Computed values

We ran r2SCAN on Fe₂LaNSi (Cmcm) and found that its electrons per atom (filled shells, Si 3p) is 3.2, its band centre from the Fermi level (filled shells, Si 3p) is -3.10 eV, its electrons per atom (filled shells, N 2p) is 4.1 and its band centre from the Fermi level (filled shells, N 2p) is -3.88 eV. When O₆PaTaV (P3̄1c) is calculated with r2SCAN+U, the electrons per atom (filled shells, V 3d) is 3.4, the band centre from the valence band top (filled shells, V 3d) is -0.63 eV, the electrons per atom (filled shells, O 2p) is 4.8 and the band centre from the valence band top (filled shells, O 2p) is -4.35 eV. We ran r2SCAN+rVV10 on C₄H₅NO₂S₂ (P2₁2₁2₁) and found that its electrons per atom (filled shells, C 2p) is 2.4, its band centre from the valence band top (filled shells, C 2p) is -6.28 eV, its electrons per atom (filled shells, H 1s) is 0.6, its band centre from the valence band top (filled shells, H 1s) is -7.16 eV, its electrons per atom (filled shells, O 2p) is 4.6 and its band centre from the valence band top (filled shells, O 2p) is -4.98 eV. We ran r2SCAN on Hf2V4Ga3C3 (C2/c) and found that its electrons per atom (filled shells, Hf 5d) is 3.0, its electrons per atom (filled shells, V 3d) is 3.9, its band centre from the Fermi level (filled shells, V 3d) is -2.64 eV, its electrons per atom (filled shells, Ga 4s) is 1.0, its band centre from the Fermi level (filled shells, Ga 4s) is -7.32 eV and its electrons per atom (filled shells, Ga 4p) is 2.4. We ran r2SCAN on SrZn11Al (C2/m) and found that its electrons per atom (filled shells, Zn 3d) is 10, its band centre from the Fermi level (filled shells, Zn 3d) is -7.75 eV, its electrons per atom (filled shells, Al 3p) is 3.6 and its band centre from the Fermi level (filled shells, Al 3p) is -3.83 eV. We ran r2SCAN on RbCdAlF6 (Imma) and found that its electrons per atom (filled shells, Rb 4p) is 6.0, its band centre from the valence band top (filled shells, Rb 4p) is -7.16 eV, its electrons per atom (filled shells, Cd 4d) is 10, its band centre from the valence band top (filled shells, Cd 4d) is -4.80 eV, its electrons per atom (filled shells, Al 3p) is 0.5 and its band centre from the valence band top (filled shells, Al 3p) is -3.81 eV. When Au₂In₈Rh₃ (Cmmm) is calculated with r2SCAN, the electrons per atom (filled shells, Rh 4d) is 8.5, the band centre from the Fermi level (filled shells, Rh 4d) is -2.33 eV, the electrons per atom (filled shells, Au 5d) is 9.5, the band centre from the Fermi level (filled shells, Au 5d) is -5.43 eV, the electrons per atom (filled shells, In 5s) is 1.1 and the band centre from the Fermi level (filled shells, In 5s) is -6.12 eV. We ran r2SCAN+rVV10 on C₁₀H₁₄AuF₃N₅O₂P (P1̄) and found that its electrons per atom (filled shells, F 2p) is 5.1 and its band centre from the valence band top (filled shells, F 2p) is -6.45 eV. When Au₈Cu₃In₂ (Cmmm) is calculated with r2SCAN, the electrons per atom (filled shells, In 5p) is 2.1 and the band centre from the Fermi level (filled shells, In 5p) is -3.78 eV. When BaLa₂Ni (R3̄m) is calculated with r2SCAN, the electrons per atom (filled shells, Ba 5p) is 6.0, the band centre from the Fermi level (filled shells, Ba 5p) is -14.52 eV, the electrons per atom (filled shells, La 5d) is 2.3, the band centre from the Fermi level (filled shells, La 5d) is -1.60 eV, the electrons per atom (filled shells, La 4f) is 0.1 and the band centre from the Fermi level (filled shells, La 4f) is -1.68 eV. We ran r2SCAN on VCoGa5 (P4/mmm) and found that its electrons per atom (filled shells, Ga 4p) is 2.2 and its band centre from the Fermi level (filled shells, Ga 4p) is -4.47 eV. We ran r2SCAN on ZrV3S6 (P6322) and found that its electrons per atom (filled shells, Zr 4d) is 2.7, its electrons per atom (filled shells, V 3d) is 3.8, its band centre from the Fermi level (filled shells, V 3d) is -2.60 eV, its electrons per atom (filled shells, S 3p) is 4.6 and its band centre from the Fermi level (filled shells, S 3p) is -4.41 eV. We ran r2SCAN on ordered Hf₀.₂₅Zr₀.₇₅O₂ (I4̄2m) and found that its electrons per atom (filled shells, Hf 5d) is 1.6, its band centre from the valence band top (filled shells, Hf 5d) is -3.16 eV, its electrons per atom (filled shells, Zr 4d) is 1.7, its band centre from the valence band top (filled shells, Zr 4d) is -3.10 eV, its electrons per atom (filled shells, O 2p) is 4.9 and its band centre from the valence band top (filled shells, O 2p) is -2.12 eV. When ScCoNiSi2 (I-4m2) is calculated with r2SCAN, the electrons per atom (filled shells, Sc 3d) is 1.9, the band centre from the Fermi level (filled shells, Sc 3d) is -2.27 eV, the electrons per atom (filled shells, Co 3d) is 8.0, the band centre from the Fermi level (filled shells, Co 3d) is -2.17 eV, the electrons per atom (filled shells, Ni 3d) is 8.9 and the band centre from the Fermi level (filled shells, Ni 3d) is -2.66 eV. We ran r2SCAN+rVV10 on ordered La₃PTe₁.₅Se₀.₅ (C2/m) and found that its electrons per atom (filled shells, La 5d) is 2.1, its electrons per atom (filled shells, La 4f) is 0.2, its band centre from the Fermi level (filled shells, La 4f) is -2.32 eV, its electrons per atom (filled shells, P 3p) is 3.7, its band centre from the Fermi level (filled shells, P 3p) is -2.73 eV and its electrons per atom (filled shells, Te 5s) is 1.6. We ran r2SCAN on Ag₄CaIn₈ (I4/mmm) and found that its electrons per atom (filled shells, Ag 4d) is 9.8, its band centre from the Fermi level (filled shells, Ag 4d) is -5.49 eV, its electrons per atom (filled shells, In 5s) is 1.2, its band centre from the Fermi level (filled shells, In 5s) is -5.49 eV, its electrons per atom (filled shells, In 5p) is 2.2 and its band centre from the Fermi level (filled shells, In 5p) is -3.52 eV. When Bi₅HfLa₃ (P6₃/mcm) is calculated with r2SCAN+rVV10, the electrons per atom (filled shells, La 5d) is 2.1, the electrons per atom (filled shells, La 4f) is 0.2, the band centre from the Fermi level (filled shells, La 4f) is -1.38 eV, the electrons per atom (filled shells, Hf 5d) is 3.0, the band centre from the Fermi level (filled shells, Hf 5d) is -2.23 eV and the electrons per atom (filled shells, Bi 6s) is 1.6. We ran r2SCAN on AsSb₂Sc₄Te (P2/m) and found that its electrons per atom (filled shells, Sc 3d) is 1.8, its band centre from the Fermi level (filled shells, Sc 3d) is -2.78 eV, its electrons per atom (filled shells, Sb 5s) is 1.6, its band centre from the Fermi level (filled shells, Sb 5s) is -9.78 eV, its electrons per atom (filled shells, Sb 5p) is 4.0 and its band centre from the Fermi level (filled shells, Sb 5p) is -2.88 eV. When Ga₄IrPt₃Y₂ (P4̄m2) is calculated with r2SCAN, the electrons per atom (filled shells, Y 4d) is 1.9, the band centre from the Fermi level (filled shells, Y 4d) is -2.82 eV, the electrons per atom (filled shells, Ir 5d) is 8.1, the band centre from the Fermi level (filled shells, Ir 5d) is -2.74 eV, the electrons per atom (filled shells, Pt 5d) is 8.9 and the band centre from the Fermi level (filled shells, Pt 5d) is -3.84 eV. We ran r2SCAN on Bi₃Rh₉Si₂Y₃ (P6̄2m) and found that its electrons per atom (filled shells, Y 4d) is 2.0, its band centre from the Fermi level (filled shells, Y 4d) is -2.99 eV, its electrons per atom (filled shells, Rh 4d) is 8.4, its band centre from the Fermi level (filled shells, Rh 4d) is -2.80 eV, its electrons per atom (filled shells, Si 3p) is 2.7 and its band centre from the Fermi level (filled shells, Si 3p) is -4.55 eV. We ran r2SCAN+rVV10 on Br₄ClH₃K₈ (R3̄m) and found that its electrons per atom (filled shells, K 3p) is 6.0, its band centre from the valence band top (filled shells, K 3p) is -12.80 eV, its electrons per atom (filled shells, H 1s) is 1.6, its band centre from the valence band top (filled shells, H 1s) is -0.12 eV, its electrons per atom (filled shells, Br 4p) is 5.8 and its band centre from the valence band top (filled shells, Br 4p) is -1.85 eV. When FePt3 (I4/mmm) is calculated with r2SCAN, the electrons per atom (filled shells, Fe 3d) is 6.4, the band centre from the Fermi level (filled shells, Fe 3d) is -3.87 eV, the electrons per atom (filled shells, Pt 5d) is 9.0 and the band centre from the Fermi level (filled shells, Pt 5d) is -3.53 eV. We ran r2SCAN on Ge₇Ni₄Ti₄ (I4/mmm) and found that its electrons per atom (filled shells, Ge 4p) is 3.0 and its band centre from the Fermi level (filled shells, Ge 4p) is -4.07 eV. We ran r2SCAN+rVV10 on AuBr₆HgNa₂ (P1) and found that its electrons per atom (filled shells, Hg 5d) is 9.9, its band centre from the valence band top (filled shells, Hg 5d) is -6.76 eV, its electrons per atom (filled shells, Au 5d) is 9.4, its band centre from the valence band top (filled shells, Au 5d) is -3.53 eV, its electrons per atom (filled shells, Br 4p) is 5.5 and its band centre from the valence band top (filled shells, Br 4p) is -2.53 eV. When Cs₂MnTe₂ (Ibam) is calculated with r2SCAN+rVV10, the electrons per atom (filled shells, Te 5p) is 5.2 and the band centre from the valence band top (filled shells, Te 5p) is -1.31 eV. When Al₄GeNi₁₅ (P4/mmm) is calculated with r2SCAN, the electrons per atom (filled shells, Ge 4p) is 3.0 and the band centre from the Fermi level (filled shells, Ge 4p) is -4.99 eV. When PrBi2O4Cl (P4/mmm) is calculated with r2SCAN, the electrons per atom (filled shells, O 2p) is 4.9, the band centre from the valence band top (filled shells, O 2p) is -1.94 eV, the electrons per atom (filled shells, Cl 3p) is 5.6 and the band centre from the valence band top (filled shells, Cl 3p) is -1.67 eV. We ran r2SCAN on GdB4 (P4/mbm) and found that its electrons per atom (filled shells, Gd 5d) is 1.9, its band centre from the Fermi level (filled shells, Gd 5d) is -4.07 eV, its electrons per atom (filled shells, Gd 4f) is 7.1, its band centre from the Fermi level (filled shells, Gd 4f) is -5.16 eV, its electrons per atom (filled shells, B 2p) is 2.4 and its band centre from the Fermi level (filled shells, B 2p) is -5.19 eV. We ran r2SCAN+rVV10 on EuK₅P₄Ta (Cc) and found that its electrons per atom (filled shells, K 3p) is 6.0, its band centre from the valence band top (filled shells, K 3p) is -15.34 eV, its electrons per atom (filled shells, Eu 5d) is 1.4, its electrons per atom (filled shells, Eu 4f) is 6.9, its band centre from the valence band top (filled shells, Eu 4f) is -0.07 eV and its electrons per atom (filled shells, Ta 5d) is 3.8. We ran r2SCAN+rVV10 on SrSnSe2 (Pmc21) and found that its electrons per atom (filled shells, Sn 5s) is 1.8, its band centre from the valence band top (filled shells, Sn 5s) is -6.16 eV, its electrons per atom (filled shells, Sn 5p) is 2.0, its electrons per atom (filled shells, Se 4p) is 4.9 and its band centre from the valence band top (filled shells, Se 4p) is -2.66 eV. We ran r2SCAN+rVV10 on RaFe2Se3 (Pm) and found that its electrons per atom (filled shells, Fe 3d) is 6.5, its band centre from the valence band top (filled shells, Fe 3d) is -2.98 eV, its electrons per atom (filled shells, Se 4p) is 5.0 and its band centre from the valence band top (filled shells, Se 4p) is -2.92 eV. We ran r2SCAN on ordered Cs₀.₅Li₀.₅AmO₂ (Cmcm) and found that its electrons per atom (filled shells, O 2p) is 4.9 and its band centre from the Fermi level (filled shells, O 2p) is -3.85 eV.